Zr4FeZn3 (space group #229) | DFT-r2SCAN | bulk modulus K 113 GPa
Ti3Co2Ga3 (space group #115) | DFT-r2SCAN | bulk modulus K 130 GPa
Hf2IrN2 (space group #139) | DFT-PBEsol | bulk modulus K 287 GPa
MgV4O10 (space group P-1) | DFT-r2SCAN | bulk modulus K 73 GPa